When MoSTe in R3m (ε_biax = +2.4% in the (0001) plane) is calculated with PBE+D3(BJ), the strain energy per atom is 14.47 meV per atom and the avg. in-plane stress (+ = tension) is 4.575 GPa. We ran WC on Ga2BP3 in Imm2 and found that its me* is 0.33 m₀.